Simulation summary

According to r²SCAN+rVV10, an F atom (bonded to 3 Mo of the surface; one of 2 alike) of reacted hexafluorobutadiene (split into C4F4 (on Mo) and 2 × F (on Mo)) on adsorbate-free Mo(110) (θ = 0.89 nm⁻²) (remark: other products may be lower) has a minimum adsorbate–substrate bond length d(F–Mo) of 2.12 Å, a longest F–Mo bond length to the surface of 2.28 Å and a height above the topmost non-hydrogen atom of the adsorbate-free surface of 1.5 Å.